(0001)-oriented α-Al<sub>2</sub>O<sub>3</sub> with a hydroxylated surface, 15.3 bridge-bonded OH per nm², reaction (O)2AlCl* + H2O → (O)2Al(OH)* + HCl (co-reactant's ligand exchange; following O-H* + AlCl3 → O-AlCl2* + HCl and then O-H* + O-AlCl2* → (O)2AlCl* + HCl; the grafted Al is bonded to two O and one OH of the surface), surface supercell of 1.37 nm²
functional: HSE06-D3(BJ)//r2SCAN+rVV10
remark: not checked against measurements
binding energy before reaction (negative if bound): -0.65 eV
E(separated products) − E(separated reactants): 0.64 eV
reaction energy excluding product desorption (separated reactants to adsorbed products): -0.08 eV
desorption energy of the gaseous product: 0.72 eV

4H-SiC(0001) with bilayer steps and an adsorbed H layer, reaction SiH3(g) + H* → SiH4(g) (abstraction by a radical) at a surface C atom at a step's edge, surface supercell of 2.62 nm²
functional: ωB97M-V//r2SCAN+rVV10
remark: not checked against measurements
binding energy before reaction (negative if bound): -0.24 eV
E(separated products) − E(separated reactants): 0.48 eV
reaction energy excluding product desorption (separated reactants to adsorbed products): 0.21 eV
desorption energy of the gaseous product: 0.27 eV